Simulation summary

Within r²SCAN, Pd<sub>2</sub>USi<sub>2</sub> (I4/mmm, No. 139) is found to have an elongation ratio of the Wulff shape of 1, a flatness of the equilibrium crystal shape of 1.07, a fraction of the Wulff shape covered by the predominant {hkl} family of 40.5 %, a Wulff-averaged surface energy of 1.47 J/m^2, a nanoparticle formation energy (size 5 nm) of -0.541 eV atom⁻¹ and a sphericity Ψ of the equilibrium particle shape of 0.94.
Hf<sub>3</sub>Sb (I-4, No. 82) was studied in r²SCAN, where its elongation ratio of the Wulff shape equals 1.01, its flatness of the equilibrium crystal shape equals 1, its fraction of the Wulff shape covered by the predominant {hkl} family equals 27 %, its Wulff-averaged surface energy equals 1.64 J/m^2, its nanoparticle formation energy (size 5 nm) equals -0.155 eV atom⁻¹ and its sphericity Ψ of the equilibrium particle shape equals 0.96.